[DD-PBE0 on HSE06 geometries] ordered Hf0.5Zr0.5O2 [Pc], Rh at the Hf position (Rh_Hf), polar orthorhombic phase, Hf and Zr in alternate (001) planes, charge 0, spin 1/2, about C1 symmetry, nucleus: Zr with 7 O at 2.08 to 2.30 Å, 3.65 Å from the atom with the most spin (remark: hardly checked against measurements for such a metal; the isotropic part lacks core polarization): axial ⁹¹Zr hyperfine coupling b (A∥ = a + 2b) = -1.60 MHz
[DD-PBE0 on HSE06 geometries] monoclinic zirconium oxide [P2_1/c], Cl–Y defect pair (Cl_O–Y_Zr), charge -1, spin 1/2, on the O site with 3 Zr at a mean 2.09 Å, about C1 symmetry, nucleus: Zr with 7 O at 2.06 to 2.29 Å, 5.56 Å from the atom with the most spin (remark: hardly checked against measurements for such a metal; the orbital term is left out, and may be large; the isotropic part lacks core polarization): axial ⁹¹Zr hyperfine coupling b (A∥ = a + 2b) = 0.33 MHz